Calculated properties

At the PBE+SOC level, rock-salt CHf (No. 225) shows a mean atomic volume of 12.5 A^3/atom.

At the DFT-PBEsol level, Mg3ZnO4 (Pm-3m) shows a formation energy of -2.47 eV per atom.